Simulation summary

- trigonal CoIrRu₄ (P3m1), -1.6% strain applied along the [112̄0] axis: DFT-r2SCAN density of states within about 0.2 eV of the Fermi level 0.851 states/eV per atom, spin polarisation near the Fermi level 0.90 %, largest spin moment on one atom 1.829 μB
- tetragonal HfTa₄W₅ (P4/mmm), +2.4% [100]/[001] shear strain: DFT-r2SCAN density of states within about 0.2 eV of the Fermi level 0.883 states/eV per atom, energy relative to the unstrained cell 2.198 meV/atom, shear stress 1.686 GPa
- orthorhombic Ba₄Ga₃Si (Pmm2): DFT-PBEsol density of states within about 0.2 eV of the Fermi level 1.063 states/eV per atom
- tetragonal In₂Ta₃Zr₃ (I4mm), in the unit cell of Ta₃Nb₃In₂: r2SCAN+SOC density of states within about 0.2 eV of the Fermi level 0.708 states/eV per atom